Computed values

compound & symmetry & functional & remark & ΔEf [eV per atom] \\
\hline
N7 Sc5 Y2 & C2/m, No. 12 & BLYP & doubtful: it includes the strain energy of another functional's geometry & -1.8 \\